{"compound": "zinc-blende GaP (110) surface", "system": "11.6 Å film", "lab value": "electron affinity 3.45 eV (single crystal, (110) face, cleaved surface, approximate preliminary value, photoemission)", "method": "PBE", "CBM depth below vacuum [eV]": 4.1}
{"compound": "AlBNSb", "space_group": "P3m1", "method": "PBEsol", "DOS within ~0.4 eV of E_F [states/eV per atom]": 0.132}
{"compound": "Sn2Si3C4Ge", "space_group": "Cm", "system": "Ge(Sn)⁰ center (next to 3 C and 1 Ge), 30-atom cell", "method": "AM05", "DOS within ~0.4 eV of E_F [states/eV per atom]": 0.139}
{"compound": "1T-HfSe2", "space_group": "P-3m1", "system": "sheet, 3 layers", "method": "HSE06@PBE", "ionization energy [eV]": 6.0}
{"compound": "TiWO5", "space_group": "Pmn21", "method": "PBEsol", "remark": "without LO-TO splitting", "highest Γ-point phonon frequency [cm-1]": 978}
{"compound": "ZrSnGeSiO8", "space_group": "P-1", "method": "MACE-MPA-0 (machine-learned potential)", "ΔH_f [eV atom⁻¹]": -2.4}
{"compound": "Sb2Te3", "system": "Te(Sb)⁰ center in a sheet, 35-atom cell", "method": "HSE06", "computed largest gap near E_F [eV]": 0.628, "computed E_LUMO − E_HOMO [eV]": 0.000, "maximum atom-resolved spin moment [μB]": 0.111}
{"compound": "ScGa2AlN4", "space_group": "P-42m", "system": "Pb substituting for Ga, 1 in 8", "method": "PBEsol", "lattice constant a [Å]": 4.633, "cell length c [Å]": 4.566, "average distance from the impurity site to the 4 nearest atoms [Å]": 2.293, "relative variation of the volume per atom [%]": 3.489}